Computed values

gaseous PMe2(OiPr), name: isopropoxydimethylphosphine; ωB97X-D3(BJ); P-C distance (center to ligand) 1.829 Å; P-O distance 1.654 Å; C-P-C angle 99 degrees; smallest C-P-O angle 98 degrees; largest C-P-O angle 100 degrees